Simulation summary

harmonic transition-state theory on rev-vdW-DF2 predicts that the reaction CH3OH* → CH3O* + H* on Mo(110) precovered with 3.6 PF3 per nm² (1.12 nm² cell) (remark: this method missed its lab check on clean surfaces' barriers; any barrier to entering the layer is left out) has a common logarithm of the reaction probability per surface collision from the gas phase at 300 °C, layer blocking not included of 0.0.

harmonic transition-state theory on RPBE//rev-vdW-DF2 predicts that the reaction Ru(acac)3* → Ru(CH3C(O)CHC(CH2)O)(acac)2* + H* on Ru(0001) precovered with 23.9 B per nm² (1.59 nm² cell, acac: acetylacetonate) (remark: the surface itself rearranges; the layer rearranges into a lower form than its reference; the search may have missed a lower arrangement of the layer; may be too fast, as any rise to the separated fragments isn't counted) has a log10 of the reaction probability per incident gas molecule at 300 °C of -26.8.